DFT results

Formula & Space group & System & Functional & Remark & Conduction band minimum below the vacuum level [eV] & experiment \\
\hline
Al2CTe(11-20) & R3m & 10.8 Å film & DFT (PBE) & - & 3.97 & - \\
zinc-blende AlP(110) & F-43m & 5.8 Å film & DFT (PBE) & - & 5.19 & - \\
4H-SiC & P63mc & (10-10) surface, 5.4 Å film, hydrogen-capped & hybrid DFT (HSE06) & - & 1.53 & - \\
SnGe4Si & P3m1 & (11-20) surface, 6.2 Å film, hydrogen-capped & DFT (LDA) & - & 3.60 & - \\
ordered K0.5Rb0.5Au(110) & Fm-3m & 14.5 Å film & PBE+D3 & - & 2.65 & - \\
NaTaN2(11-20) & R-3m & 9.3 Å film & DFT (r2SCAN) & - & 2.09 & - \\
β-HgS & F-43m & (110) surface, 4.2 Å film & hybrid DFT (HSE06) & - & 3.99 & - \\
HfSSe & - & two-dimensional (2D) nanosheet & HSEsol & doubtful & 4.85 & - \\
In3PAsSb(100) & Imm2 & 10.9 Å film & DFT (PBEsol) & - & 4.17 & - \\
ordered Ga0.5Al0.5P(11-20) & R3m & 7.7 Å film & r2SCAN+D3(BJ) & - & 4.26 & - \\
InI & - & (001)-oriented film, about 12 Å thick & DFT (PBE) & - & 3.58 & - \\
In2GaP3 & P3m1 & (11-20) surface, 8.1 Å film & PBE+D3 & - & 3.85 & - \\
gamma-SnF2(101) & - & 8.6 Å film & hybrid DFT (HSE06) & - & 2.08 & - \\
scheelite-type HfSiO4 & I41/a & (001) surface, 10.5 Å film & DFT (PBE) & - & 2.88 & - \\
1T-PtSe2 & P-3m1 & sheet, 2 layers & DFT (PBE) & - & 4.45 & - \\
cubic GaN(110) & - & 8.1 Å film & DFT (PBEsol) & - & 4.27 & GaN (P63mc): electron affinity = 4.1 eV \\
AgGaSbCl(11-20) & R3m & 6.5 Å film & DFT (PBE) & - & 4.13 & - \\
WMoS4 & Pm & sheet, 4 layers & HSE06@PBE & doubtful & 3.95 & - \\
B1 ScN(001) & - & 20.3 Å film & PBE0 & - & 2.89 & - \\
ordered Si1.5Ge0.5CO2 & C2 & two-dimensional (2D) nanosheet, 2 layers & PBE+D3(BJ) & doubtful & 4.51 & - \\
CdHgSe2 & P3m1 & (11-20) surface, 8.8 Å film & DFT (r2SCAN) & - & 4.58 & - \\
ZrSnS4 & P2/m & two-dimensional (2D) nanosheet, 2 layers & rev-vdW-DF2 & - & 6.54 & - \\
hexagonal ZnSe(10-10) & - & 13.8 Å film & rev-vdW-DF2 & - & 4.22 & ZnSe (F-43m): electron affinity = 4.09 eV (approximate value) \\
InCu3O2 & R-3m & (0001) surface, 6.5 Å film & DFT (PBEsol) & - & 3.90 & - \\